DFT results

With HSE06 on r2SCAN geometries, we obtain for a Ga atom (bonded to 5 O; 3.46 Å from the defect) at interstitial H (charge -1; as H on metal; nearest metals Zn at 1.6 Å, In at 2.0 Å, In at 2.7 Å, Ga at 3.1 Å and In at 3.4 Å) in In-Ga-Zn oxide (amorphous, 3:1:1 metal atomic ratio) (remark: such values missed their lab check; a learned potential made the glass; usually not the lowest form at this charge) a quadrupole coupling C_Q of ⁷¹Ga of -11.1 MHz.

Calculations on a Ga atom (bonded to 4 O; to 5 O without the defect; 2.29 Å from the defect) at an O vacancy holding one H (charge -1; as H on metal; the missing O was bonded to 2 Ga and 2 Zn; nearest metals Ga at 1.7 Å, Zn at 2.1 Å, Ga at 2.3 Å, Zn at 2.4 Å and Zn at 2.8 Å) in amorphous GaZnO_x (Ga/Zn = 1/1) with LAK on r2SCAN geometries (remark: such values missed their lab check; a learned potential made the glass; it may ionize in a larger cell; metals trap two of the electrons) yield a quadrupole coupling C_Q of ⁷¹Ga of -20.4 MHz.

With LAK on r2SCAN geometries, we obtain for a Ga atom (bonded to 4 O; 3.26 Å from the defect) at an O vacancy (charge +2; the missing O was bonded to 2 In and 1 Ga; nearest metals In at 2.3 Å, Ga at 2.7 Å, In at 2.8 Å, Ga at 3.1 Å and Ga at 3.3 Å) in In-Ga-Zn oxide (amorphous, 1:4:1 metal atomic ratio) (remark: such values missed their lab check; a learned potential made the glass) a quadrupole coupling C_Q of ⁷¹Ga of 18.1 MHz.

With HSE06 on r2SCAN geometries, we obtain for a Ga atom (neighbours O at 1.82, 1.87, 1.94, 1.95 and 2.05 Å; nearest metal Ga at 2.85 Å; 3.02 Å from the defect) at an O vacancy (charge +2; the missing O was bonded to 3 Ga; nearest metals Ga at 2.6 Å, Ga at 2.7 Å, Ga at 2.8 Å, Ga at 3.0 Å and Ga at 3.4 Å) in amorphous GaZnO_x (Ga/Zn = 5/1) (remark: such values missed their lab check; a learned potential made the glass; the sign means little, as η is near 1) a quadrupole coupling C_Q of ⁷¹Ga of -14.6 MHz and a field-gradient asymmetry η of 0.91.